At the DFT-r2SCAN level, the interface between AlMg and a-SiO2 (remark: a learned potential made the glass) shows an effective work function (EWF) of 3.56 eV, a work function of the separated electrode of 3.55 eV and a work of adhesion W_ad for rigid separation of 0.993 J m⁻². At the DFT-r2SCAN level, the interface between HfLa and a-SiO2 (remark: a learned potential made the glass) shows an effective work function (EWF) of 3.09 eV, a work function of the separated electrode of 2.69 eV and a work of adhesion W_ad for rigid separation of 2.71 J m⁻². At the DFT-r2SCAN level, the interface between Sn3Ru and a-ZrO2 (remark: a learned potential made the glass; this method failed a lab check: effective work function on HfO₂) shows an effective work function (EWF) of 4.27 eV. According to DFT-r2SCAN, the interface between Co3Sc and a-ZrO2 (remark: a learned potential made the glass; this method failed a lab check: effective work function on HfO₂) has an effective work function (EWF) of 3.79 eV. According to DFT-r2SCAN, the interface between Ga3Zr and a-HfSiO4 (remark: a learned potential made the glass; this method failed a lab check: effective work function on HfO₂) has an effective work function (EWF) of 4.14 eV. According to DFT-r2SCAN, the interface between Mo3Au and a-SiO2 (remark: a learned potential made the glass) has an effective work function (EWF) of 4.23 eV, a work function of the separated electrode of 4.38 eV and a work of adhesion W_ad for rigid separation of 0.632 J m⁻². According to DFT-r2SCAN, HfPt on amorphous SiO2 (remark: a learned potential made the glass) has an effective work function (EWF) of 4.00 eV, a work function of the separated electrode of 3.72 eV and a work of adhesion W_ad for rigid separation of 2.04 J m⁻². At the DFT-r2SCAN level, Ta3Ti on amorphous HfO2 (remark: a learned potential made the glass; this method failed a lab check: effective work function on HfO₂) shows an effective work function (EWF) of 3.70 eV. At the DFT-r2SCAN level, Cu on amorphous SiO2 (remark: a learned potential made the glass) shows an effective work function (EWF) of 4.17 eV, a work function of the separated electrode of 4.37 eV and a work of adhesion W_ad for rigid separation of 0.591 J m⁻². According to DFT-r2SCAN, the interface between Ga3Y and a-ZrO2 (remark: a learned potential made the glass; this method failed a lab check: effective work function on HfO₂) has an effective work function (EWF) of 3.71 eV. At the DFT-r2SCAN level, the interface between W3Mn and a-HfO2 (remark: a learned potential made the glass; this method failed a lab check: effective work function on HfO₂) shows an effective work function (EWF) of 3.88 eV. According to DFT-r2SCAN, W3Os on amorphous HfSiO4 (remark: a learned potential made the glass; this method failed a lab check: effective work function on HfO₂) has an effective work function (EWF) of 4.30 eV. At the DFT-r2SCAN level, the interface between NiSc and a-HfSiO4 (remark: a learned potential made the glass; this method failed a lab check: effective work function on HfO₂) shows an effective work function (EWF) of 3.75 eV. At the DFT-r2SCAN level, W3Re on amorphous SiO2 (remark: a learned potential made the glass) shows an effective work function (EWF) of 4.23 eV, a work function of the separated electrode of 4.28 eV and a work of adhesion W_ad for rigid separation of 1.80 J m⁻². According to DFT-r2SCAN, Zr3Cu on amorphous SiO2 (remark: a learned potential made the glass) has an effective work function (EWF) of 3.52 eV, a work function of the separated electrode of 3.48 eV and a work of adhesion W_ad for rigid separation of 2.06 J m⁻². At the DFT-r2SCAN level, the interface between Bi3Au and a-Al2O3 (remark: a learned potential made the glass; this method failed a lab check: effective work function on HfO₂) shows an effective work function (EWF) of 4.44 eV. At the DFT-r2SCAN level, the interface between MgMo and a-ZrO2 (remark: a learned potential made the glass; this method failed a lab check: effective work function on HfO₂) shows an effective work function (EWF) of 3.59 eV. At the DFT-r2SCAN level, the interface between YZn and a-HfO2 (remark: a learned potential made the glass; this method failed a lab check: effective work function on HfO₂) shows an effective work function (EWF) of 3.23 eV. At the DFT-r2SCAN level, the interface between Rh and a-SiO2 (remark: a learned potential made the glass) shows an effective work function (EWF) of 4.85 eV, a work function of the separated electrode of 4.78 eV and a work of adhesion W_ad for rigid separation of 0.756 J m⁻². At the DFT-r2SCAN level, the interface between Cu3Nb and a-SiO2 (remark: a learned potential made the glass) shows an effective work function (EWF) of 4.17 eV, a work function of the separated electrode of 4.19 eV and a work of adhesion W_ad for rigid separation of 0.701 J m⁻². At the DFT-r2SCAN level, the interface between In3Hf and a-Al2O3 (remark: a learned potential made the glass; this method failed a lab check: effective work function on HfO₂) shows an effective work function (EWF) of 4.01 eV. At the DFT-r2SCAN level, RhTi on amorphous Al2O3 (remark: a learned potential made the glass; this method failed a lab check: effective work function on HfO₂) shows an effective work function (EWF) of 3.91 eV. According to DFT-r2SCAN, the interface between Ca3Al and a-SiO2 (remark: a learned potential made the glass) has an effective work function (EWF) of 2.89 eV and a work function of the separated electrode of 2.76 eV. According to DFT-r2SCAN, the interface between Zr3Pt and a-Al2O3 (remark: a learned potential made the glass; this method failed a lab check: effective work function on HfO₂) has an effective work function (EWF) of 3.78 eV.